{"compound": "ZnGaAlTe₄", "space_group": "I4̄", "method": "r²SCAN and r²SCAN+rVV10", "ordinary index of refraction no (E ⊥ c)": 2.848, "n (E ∥ c)": 2.870}